CuCd₂GaTe₄ [I4̄] by derived from HSE06, and from the study of doping limits (r2SCAN, against HSE06's band edges) => energy difference between the n-type and p-type doping limits 0.81 eV
SrAl₂Te₄ [I422] by derived from HSE06, and from the study of doping limits (r2SCAN+rVV10, against HSE06's band edges) => energy difference between the n-type and p-type doping limits 1.65 eV
CuHgInTe₃ [I4̄2d] by derived from HSE06, and from the study of doping limits (r2SCAN+rVV10, against HSE06's band edges) => energy difference between the n-type and p-type doping limits 0.45 eV
MgGeAs2 [I-42d] by derived from HSE06, and from the study of doping limits (r2SCAN+rVV10, against HSE06's band edges) => energy difference between the n-type and p-type doping limits 1.27 eV
AgGe₂Te₃ [P1̄] by derived from HSE06, and from the study of doping limits (r2SCAN+rVV10, against HSE06's band edges) => energy difference between the n-type and p-type doping limits 0.08 eV
Ge3Te2Se [P3m1] by derived from HSE06, and from the study of doping limits (r2SCAN+rVV10, against HSE06's band edges) => energy difference between the n-type and p-type doping limits 0.55 eV
BeCdSn₂P₄ [I4̄] by derived from HSE06, and from the study of doping limits (r2SCAN+rVV10, against HSE06's band edges) => energy difference between the n-type and p-type doping limits 1.18 eV
monoclinic nickel diphosphide by derived from HSE06, and from the study of doping limits (r2SCAN, against HSE06's band edges) => energy difference between the n-type and p-type doping limits 3.04 eV
KErTe₂ [R3̄m] by derived from HSE06, and from the study of doping limits (r2SCAN+rVV10, against HSE06's band edges) => energy difference between the n-type and p-type doping limits 3.19 eV
ordered Cd₀.₂₅Zn₀.₇₅O [P3m1] by derived from HSE06, and from the study of doping limits (r2SCAN, against HSE06's band edges) => energy difference between the n-type and p-type doping limits 3.13 eV
B1 magnesium selenide by derived from HSE06, and from the study of doping limits (r2SCAN+rVV10, against HSE06's band edges) => energy difference between the n-type and p-type doping limits 3.14 eV
LaAs2P3 [P21/m] by derived from HSE06, and from the study of doping limits (r2SCAN, against HSE06's band edges) => energy difference between the n-type and p-type doping limits 1.67 eV
CaGe(BO3)2 [R-3] by derived from HSE06, and from the study of doping limits (r2SCAN, against HSE06's band edges) => energy difference between the n-type and p-type doping limits 3.68 eV
CdInON [Pca2₁] by derived from HSE06, and from the study of doping limits (r2SCAN, against HSE06's band edges) => energy difference between the n-type and p-type doping limits 0.21 eV
ordered Cd₀.₂₅Zn₀.₇₅S [P4̄3m] by derived from HSE06, and from the study of doping limits (r2SCAN+rVV10, against HSE06's band edges) => energy difference between the n-type and p-type doping limits 3.18 eV
KMgSb [P4/nmm] by derived from HSE06, and from the study of doping limits (r2SCAN, against HSE06's band edges) => energy difference between the n-type and p-type doping limits 2.60 eV
In₄AlAs₃Se₃ [Pmm2] by derived from HSE06, and from the study of doping limits (r2SCAN, against HSE06's band edges) => energy difference between the n-type and p-type doping limits 1.01 eV
ordered CuAlTe₁.₅Se₀.₅ [C2] by derived from HSE06, and from the study of doping limits (r2SCAN, against HSE06's band edges) => energy difference between the n-type and p-type doping limits 1.13 eV
Zn₂InSbO₆ [R3] by derived from HSE06, and from the study of doping limits (r2SCAN, against HSE06's band edges) => energy difference between the n-type and p-type doping limits 1.42 eV
AgIn3As2Se2 [P-4m2] by derived from HSE06, and from the study of doping limits (r2SCAN+rVV10, against HSE06's band edges) => energy difference between the n-type and p-type doping limits 0.58 eV
CsY₃Cu₂Te₆ [C2/m] by derived from HSE06, and from the study of doping limits (r2SCAN+rVV10, against HSE06's band edges) => energy difference between the n-type and p-type doping limits 0.57 eV
GeSeS [P2₁/c] by derived from HSE06, and from the study of doping limits (r2SCAN+rVV10, against HSE06's band edges) => energy difference between the n-type and p-type doping limits 3.14 eV
chalcopyrite copper aluminum sulfide by derived from HSE06, and from the study of doping limits (r2SCAN+rVV10, against HSE06's band edges) => energy difference between the n-type and p-type doping limits 1.96 eV
ordered ZnTe₀.₈₇₅S₀.₁₂₅ [F4̄3m] by derived from HSE06, and from the study of doping limits (r2SCAN, against HSE06's band edges) => energy difference between the n-type and p-type doping limits 2.15 eV